Simulation summary

According to r2SCAN meta-GGA, heavily doped Si (Fd-3m) with In substituting for 0.781% of the host atoms (3.9×10²⁰ cm⁻³) (periodic array of neutral dopants, at the undoped r2SCAN lattice) (remark: not checked against measurements) has a computed bandgap shift caused solely by the dopants' lattice strain of 0.008 eV.